With r2SCAN meta-GGA, we obtain for the neutral V_O defect in orthorhombic Ti₂MnO₆ [Pnnm, #58] (O-rich) a formation energy E_f of 2.72 eV.